* Ni2(PO4)F (space group I41/amd): r²SCAN+U largest altermagnetic splitting 0.37 eV, lead of the best altermagnetic order over the best other 2.9 meV per magnetic atom
* NaCoF3 (space group Cmcm): r²SCAN+U largest altermagnetic splitting 0.01 eV, mean altermagnetic splitting 0.001 eV, lead of the best altermagnetic order over the best other 0.0 meV per magnetic atom
* LiMnI3 (space group P6322): r²SCAN+U+rVV10 largest altermagnetic splitting 0.40 eV, lead of the best altermagnetic order over the best other 4.7 meV per magnetic atom
* FeO (space group I41/acd): r²SCAN+U largest altermagnetic splitting 1.23 eV, mean altermagnetic splitting 0.385 eV
* CrClF2 (space group I41/amd): r²SCAN+U largest altermagnetic splitting 0.31 eV, mean altermagnetic splitting 0.074 eV, lead of the best altermagnetic order over the best other 9.7 meV per magnetic atom
* TcCl2F2 (space group I-42m): r²SCAN largest altermagnetic splitting 0.39 eV, lead of the best altermagnetic order over the best other 7.1 meV per magnetic atom
* LiV2F5 (space group I41/amd): r²SCAN+U largest altermagnetic splitting 0.15 eV, mean altermagnetic splitting 0.028 eV, lead of the best altermagnetic order over the best other 0.0 meV per magnetic atom
* SrCu2ZnO4 (space group I4mm): r²SCAN largest altermagnetic splitting 0.40 eV, mean altermagnetic splitting 0.166 eV, lead of the best altermagnetic order over the best other 1.2 meV per magnetic atom
* NaMnO2 (space group Cmmm): r²SCAN largest altermagnetic splitting 0.12 eV, mean altermagnetic splitting 0.024 eV, lead of the best altermagnetic order over the best other 16.6 meV per magnetic atom
* Sr2MnInO5 (space group Ima2): r²SCAN largest altermagnetic splitting 0.12 eV, mean altermagnetic splitting 0.009 eV, lead of the best altermagnetic order over the best other 5.5 meV per magnetic atom
* CoFeF4 (space group I41md): r²SCAN+U largest altermagnetic splitting 0.04 eV, mean altermagnetic splitting 0.011 eV, lead of the best altermagnetic order over the best other 7.7 meV per magnetic atom
* Sr2OsO5 (space group C2/c): r²SCAN largest altermagnetic splitting 0.08 eV, mean altermagnetic splitting 0.021 eV, lead of the best altermagnetic order over the best other 1.1 meV per magnetic atom